Simulation summary

Crystal; Space group; System; Theory; Result
CaSb₂F₁₂; No. 5; 2D form, 2 ML; HSEsol; calculated smallest direct gap 7.320 eV
Mn₃Co₄Si (manganese cobalt silicide); No. 139; Ti_Mn defect (site 1 of 2), 1/12 substitution; GGA-PBEsol; substitution energy -1.04 eV